First-principles data

## PbZn2CdSSe3 (Pmm2, orthorhombic)
HSE06 results
remark: doubtful: the cell and its end members may not have kept one structure
ΔH_mix relative to PbCd3SSe3 (Pmm2) and PbZn3SSe3 (Pmm2): 11.57 meV/atom